Simulation summary

1. N at the Σ19 (331) symmetric tilt grain boundary about [1-10] in fcc Cu, 0.9 solute atoms per nm²: r²SCAN (remark: this method missed its lab check) minimum segregation energy over all sites, relative to the most stable bulk Cu site (negative if bound) -0.70 eV